crystal; functional; remark; Cahill-Watson-Pohl minimum thermal conductivity at T = 300 K [W m⁻¹ K⁻¹]; Cahill-Pohl minimum thermal conductivity at high temperature [W m⁻¹ K⁻¹]; longitudinal elastic wave speed [km/s]; transverse sound speed cT [km/s]
amorphous Sb60S40; r2SCAN+rVV10; "a learned potential made the glass; its conductivities tend to be high"; 0.31; 0.32; 2.56; 1.41
amorphous Hf65Pb25Si10 oxide; r2SCAN+rVV10; a learned potential made the glass; 0.73; 0.78; 3.95; 2.13
amorphous Ta79Ga21 oxide; r2SCAN+rVV10; a learned potential made the glass; 0.77; 0.82; 3.99; 2.24
non-crystalline Se-Ga-In (13 at.% Ga and 8 at.% In, balance Se); r2SCAN+rVV10; "a learned potential made the glass; its conductivities tend to be high"; 0.29; 0.29; 2.38; 1.29
amorphous Bi46Al40Te14 oxide; r2SCAN+rVV10; a learned potential made the glass; 0.65; 0.69; 3.56; 1.99
non-crystalline Se-Te-Sb (8 at.% Te and 5 at.% Sb, balance Se); r2SCAN+rVV10; "a learned potential made the glass; its conductivities tend to be high"; 0.23; 0.23; 2.01; 1.08
amorphous Hf84Lu16 oxynitride with 50% N; r2SCAN+rVV10; a learned potential made the glass; 0.88; 0.97; 4.67; 2.44
amorphous Ge15P12Se73; r2SCAN+rVV10; "a learned potential made the glass; its conductivities tend to be high"; 0.26; 0.26; 2.16; 1.15